Calculated properties

At the rVV10 level, the hafnium titanium niobium selenide HfTiNbSe6 (R3, No. 146) shows an electronic density of states near the Fermi level (within about 0.4 eV) of 0.511 states/eV per atom, a Voigt–Reuss–Hill shear modulus of 24.45 GPa, a VRH-averaged elastic modulus E of 60.68 GPa, a highest Γ-point phonon frequency of the simulation cell of 260.8 cm⁻¹, a formation energy referenced to the R-3 phases of Hf2NbSe6 and Ti2NbSe6 of 5.711 meV per atom and a Poisson's ratio ν_H in the Hill approximation of 0.241.
At the DFT (LDA) level, VCu (Pm-3m) shows an electronic density of states near the Fermi level (within about 0.2 eV) of 1.016 states/eV per atom and an average band velocity magnitude at E_F of 2.318 10⁵ m/s.
At the PBEsol+D3(BJ) level, intermetallic Al3Sn (Pm-3m, No. 221) shows an electronic density of states near the Fermi level (within about 0.2 eV) of 0.415 states/eV per atom.
At the hybrid DFT (HSE06) level, intermetallic Mg3Ir2Ag (P4/mmm, No. 123) shows an electronic density of states near the Fermi level (within about 0.2 eV) of 0.236 states/eV per atom.
According to DFT (LDA), In5GaAs2P4 (C2, No. 5) has an electron effective mass m* of 0.03 m_e.
At the DFT (r2SCAN) level, the sodium beryllium arsenide NaBeAs (P-6m2, No. 187) shows a phonon thermal conductivity along the c-axis at 300 K of 2.942 W/m·K.
According to hybrid DFT (HSE06), intermetallic Pt2Ni2CuRu3 (Fmmm, No. 69) (under biaxial strain of +2% in the (001) plane, other dimensions fixed) has a calculated band gap of 0.00 eV.
At the DFT-PBEsol level, the barium ruthenium rhodium germanide Ba2RuRhGe2 (P-4m2, No. 115) (+0.5% uniaxial strain parallel to [100]) shows a V/N of 25.5 Å^3/atom.
At the DFT (r2SCAN) level, In2GaBSbP3 (Pmm2, No. 25) shows a mass per unit volume of 4.886 g/cm^3, a ⟨d_NN⟩ of 2.279 Å, a lattice constant a of 3.955 Å, a b of 7.767 Å, a cell parameter along the c axis of 5.806 Å and an average distance from Sb to the nearest atom of 2.346 Å.
According to hybrid DFT (HSE06), intermetallic HfAuGa (F-43m, No. 216) (under biaxial strain of +3% in the (001) plane, other dimensions fixed) has a calculated band gap of 0.67 eV.
According to hybrid DFT (HSE06), the zirconium rhodium silicide Zr2Rh3Si (R-3m, No. 166) (remark: doubtful: it includes the strain energy of another functional's geometry) has an E_f of -1.07 eV atom⁻¹.
According to TASK, Li2MnSnSe4 (I-4) (+3% biaxial strain in the (001) plane, other dimensions held) has a net magnetization of 0.00 μB per atom.